DD-RSH-CAM, as a correction to r²SCAN gives the (10-10) surface of Ge3Si3AsN7 (P31c) an ionisation energy of the most stable surface (DD-RSH-CAM) of 6.43 eV and an electron affinity (EA) from the DD-RSH-CAM hybrid functional of 1.99 eV.